compound; symmetry; method; ρ_calc [g/cc]; formation energy with respect to competing phases [meV per atom]; E_coh [eV per atom]
Ga2AlAsSe3; P1, No. 1; r²SCAN; 4.69; 50; 3.51